Within r2SCAN+rVV10, GaAs (100) (F-43m)/Ba3In2O6 (001) (I4/mmm) is found to have a work of separation of 1.00 J/m², a shortest distance across of 1.90 Å and an interface dipole of 2.15 eV.

Within r2SCAN+rVV10, Au (111) (Fm-3m)/LaCuO2 (01-12) (R-3m) (remark: this method failed a lab check: work of separation) is found to have a work of separation of 1.00 J/m².

Within r2SCAN+rVV10, Pd (100) (Fm-3m)/Lu2O3 (100) (Ia-3) (remark: this method failed a lab check: work of separation) is found to have a work of separation of 1.55 J/m².

Within r2SCAN+rVV10, V3Si (100) (Pm-3n)/SrSi6N8 (100) (Imm2) (remark: this method failed a lab check: work of separation) is found to have a work of separation of 3.26 J/m².